Computed values

Formula & Symmetry & Case & Theory & Result \\
\hline
monoclinic Sn$_2$SiSe$_4$ & Cm, #8 & - & r2SCAN+rVV10 shifted to the HSE06 gap & direct-transition absorption coefficient α(589 nm) 26 per μm \\
monoclinic ZrO$_2$ & P2$_1$/c, #14 & Ta on the Zr site ($\mathrm{Ta_{Zr}}$) & r2SCAN with HSE06 band edges & ZPL position for hole capture by a center of charge 0 4.33 eV \\
Sc-Co-Ir-Cu compound Sc$_4$Co$_2$IrCu & R$\bar{3}$m & - & r2SCAN & electric field gradient V$_{zz}$ at Ir 2.36 ×10²¹ V/m²; η$_Q$(Ir) 0.89 \\
monoclinic GaIn$_2$Ca$_8$ & C2/m, #12 & - & r2SCAN & η$_Q$(Ga) 0.35 \\
Ba-Sr-Rh-In compound BaSr$_2$RhIn & P4/mmm & - & r2SCAN & electric field gradient V$_{zz}$ at Ba 1.79 ×10²¹ V/m²; η$_Q$(Ba) 0.00; magnitude of C$_Q$(Ba) 10.2 MHz; highest nuclear quadrupole resonance frequency of barium 5.10 MHz \\
K2MgSnTe4 & I-42m & - & r2SCAN+rVV10 & rms atomic displacement of potassium per Cartesian direction at 298 K 0.158 Å; rms atomic displacement of magnesium per Cartesian direction at 298 K 0.141 Å; rms atomic displacement of tin per Cartesian direction at 298 K 0.119 Å; rms atomic displacement of tellurium per Cartesian direction at 298 K 0.127 Å \\
skutterudite CoAs3 & Im-3 & As vacancy & HSE06 & (2-/3-) defect level above the top of the valence band 0.29 eV; (2-/3-) defect level below the bottom of the conduction band 0.32 eV \\
Ba2Ir2Si2B & C2/m & 193Ir Mössbauer spectrum & r2SCAN & ΔE$_Q$(Ir) 1.39 mm/s; electric field gradient V$_{zz}$ at Ir 9.00 ×10²¹ V/m²; η$_Q$(Ir) 0.01 \\
orthorhombic AuHgNaS$_2$ & Pccm, #49 & - & r2SCAN+rVV10 & magnitude of C$_Q$(Hg) 120 MHz; highest nuclear quadrupole resonance frequency of mercury 62.4 MHz; electric field gradient V$_{zz}$ at Au -61.3 ×10²¹ V/m²; η$_Q$(Au) 0.06; magnitude of C$_Q$(Au) 811 MHz; highest nuclear quadrupole resonance frequency of gold 406 MHz \\
Mg2MnTcN4 & P2 & - & r2SCAN & ΔE$_{hull}$ 10 meV atom⁻¹; cohesive energy E$_c$ 4.71 eV per atom; mass per unit volume 5.62 g/cm3 \\
orthorhombic HgAgPO$_4$ & Fdd2, #43 & - & r2SCAN & electric field gradient V$_{zz}$ at Hg -35.2 ×10²¹ V/m²; η$_Q$(Hg) 0.44; magnitude of C$_Q$(Hg) 329 MHz; highest nuclear quadrupole resonance frequency of mercury 170 MHz \\
Te2SO7 & Pmn21 & - & r2SCAN+rVV10 & upper-bound estimate of the polarization reversal barrier E$_b$ 155 meV atom⁻¹; polar double-well depth (upper bound) 155 meV atom⁻¹ \\